{"compound": "decomposition of surface-bound CH3CH to surface-bound CH3C and hydrogen adatom on Ru(10-15)", "method": "rev-vdW-DF2", "remark": "this method missed its lab check", "ETS − EIS, with the adsorbed reactant as initial state [eV]": 0.25}
{"compound": "the reaction Ti(C2H4)CpCl2* → TiCpCl2* + C2H4* on Al-terminated γ-TiAl(110)", "method": "r2SCAN+rVV10//rev-vdW-DF2", "remark": "the same calculation in rev-vdW-DF2 missed its lab check; the slab's lower magnetic state isn't used", "ETS − EIS, with the adsorbed reactant as initial state [eV]": 0.49}
{"compound": "SiCl2(ads) → SiCl(ads) + Cl(ads) on C54-TiSi2(131) (Si/Ti termination, a < b < c)", "method": "rev-vdW-DF2", "remark": "this method missed its lab check", "ETS − EIS, with the adsorbed reactant as initial state [eV]": 0.01, "transition-state energy relative to the gas-phase reactant [eV]": -3.41}
{"compound": "the reaction Rh(CH2CHCHCH)* → Rh* + CH2CHCHCH* on Rh(111)", "method": "rev-vdW-DF2", "remark": "this method missed its lab check", "ETS − EIS, with the adsorbed reactant as initial state [eV]": 0.53}
{"compound": "elementary step CCCCC* + * → CCCC* + C* on Mo(110)", "method": "r2SCAN+rVV10//rev-vdW-DF2", "remark": "the same calculation in rev-vdW-DF2 missed its lab check", "ETS − EIS, with the adsorbed reactant as initial state [eV]": 0.87}
{"compound": "decomposition of chemisorbed or physisorbed CH3CCH3 to surface-bound CH3CCH2 and H on Ni/Si-terminated NiSi(111)", "method": "rev-vdW-DF2", "remark": "this method missed its lab check", "ETS − EIS, with the adsorbed reactant as initial state [eV]": 0.94}
{"compound": "dissociation of Mo(OH)Cl* into MoCl* and OH* on Mo/N-terminated β-Mo2N(001)", "method": "r2SCAN+rVV10//rev-vdW-DF2", "remark": "the same calculation in rev-vdW-DF2 missed its lab check", "ETS − EIS, with the adsorbed reactant as initial state [eV]": 1.14}
{"compound": "Co(CH3CH(CH2)NC(CH3)NCH(CH3)CH3)* → Co* + CH3CH(CH2)NC(CH3)NCH(CH3)CH3* on CoAl(110) (mixed Al/Co termination)", "method": "rev-vdW-DF2", "remark": "this method missed its lab check; the program warned about an electronic state; the barrier may be far too high, as the path may not begin at the reactant's lowest pose; DFT didn't follow the whole path", "ETS − EIS, with the adsorbed reactant as initial state [eV]": 0.86}